{"compound": "quartz (silica)", "space_group": "P3221", "system": "C–Li defect pair (C_Si–Li_i), defect charge of -1", "method": "r2SCAN", "Bader charge of Si (one atom 3.2 Å from the defect's centre) [e]": 3.23, "Bader charge of Si (one atom 3.3 Å from the defect's centre) [e]": 3.20, "Bader charge of O (one atom 3.5 Å from the defect's centre) [e]": -1.62, "Bader charge of O (mean over 2 atoms 3.6 Å from the defect's centre) [e]": -1.62, "Bader charge of O (one atom 3.7 Å from the defect's centre) [e]": -1.62, "Bader charge of O (one atom 3.9 Å from the defect's centre) [e]": -1.63}
{"compound": "adsorbate-free (100) surface of Si0.5Ge0.5 with p(2×2)-ordered tilted dimers", "system": "surface Si atom (bonded to 3 Ge, and to C of the adsorbate; 0.4 Å below the adsorbate-free surface's top heavy atom) beside reacted AlEt3 (split into C4H10Al (on Ge) and C2H5 (on Si)), coverage = 0.82/nm2", "method": "PBEsol ΔSCF on r²SCAN+rVV10 geometries", "remark": "its lab check passed, but had no case like this; one random arrangement of the alloy; other products may be lower", "core-level Si 2p3/2 binding energy (from the vacuum level of the adsorbate-free surface, calibrated to one measured line) [eV]": 104.28, "core-level Si 2p3/2 binding-energy shift (relative to the substrate's own line) [eV]": -0.02}